Calculated properties

| compound | symmetry | system | functional | result | experiment |
|---|---|---|---|---|---|
| CrHO4Ti | No. 26 | - | r²SCAN+U | density 4.04 g/cm^3; formation energy ΔEcp relative to the most competing phases 15 meV/atom | - |
| NiAs-type palladium monoantimonide | - | compare: mixture | LDA against the same mixture | LDA energy relative to the mixture of competing phases -37 meV/atom | - |
| baddeleyite-type titanium(IV) oxide | - | - | DFT (PBE) | density 4.44 g/cm^3; formation energy ΔEcp relative to the most competing phases 70 meV/atom; energy of cohesion 6.83 eV/atom | density = 4.72 g/cm³ (akaogiite); TiO2 (phase not stated): cohesive energy = 1913 kJ/mol (enthalpy of atomisation at 298.15 K) |
| C2N3Na | No. 5 | - | HSE06 hybrid DFT | computed electronic band gap 3.54 eV | - |
| CoHMnO4 | No. 4 | - | r²SCAN+U | formation enthalpy -1.43 eV/atom | - |
| scandium orthoaluminate perovskite | No. 62 | - | r2SCAN meta-GGA | density 4.29 g/cm^3; formation energy ΔEcp relative to the most competing phases 14 meV/atom; energy of cohesion 6.80 eV/atom | density = 4.28 g/cm³ (perovskite) |
| CaMn2Ga2 | C2/m | - | r2SCAN meta-GGA | density 5.01 g/cm^3; energy of cohesion 3.17 eV/atom; density of states at the Fermi energy 0.297 per eV per atom | - |
| CrLi2MnO4 | No. 2 | double counting: following, kelvin: 600 | PBEsol+DMFT at 600 K | magnetic-ion contribution to the states at the poorer edge of that gap 47 % | - |
| CuLiNa2Te2 | No. 115 | element: Na | r2SCAN meta-GGA | binding energy Eb of the least strongly bound sodium atom 2.05 eV; extraction voltage of the most weakly bound Na atom 2.05 V; partial atomic volume of the most easily extracted sodium atom 6.8 Å³; net magnetic moment of the cell with one Na atom removed relative to the pristine cell 0.00 μB | - |
| KLaP2Se6 | No. 4 | - | HSE06 hybrid DFT | computed smallest direct band-gap energy Eg,dir 3.00 eV | - |
| K3Na(NO3)4 | R3 | pair: K Na | a learned potential | energy above the parent crystal of the most favorable other chemical ordering, from a machine-learning interatomic potential in cells optimized by it and not by DFT (smallest cells, or any if clearly below the parent) -9 meV/atom | - |
| Pd3Ga2 | Pnma | - | DFT (PBE) | computed electronic band gap 0.00 eV | - |
| BaNNbO2 | No. 26 | - | r²SCAN+rVV10 | density 6.46 g/cm^3; energy of cohesion 6.51 eV/atom | - |
| zinc-blende CdS | F-43m | - | HSE06 hybrid DFT | computed electronic band gap 2.11 eV | band gap = 2.4 eV (zincblende, 300 K, direct) |
| BaO6Os2 | No. 65 | - | r2SCAN meta-GGA | average volume per atom 13.9 A^3/atom | - |
| AlIRb2S2 | No. 12 | - | HSEsol | computed electronic band gap 4.21 eV | - |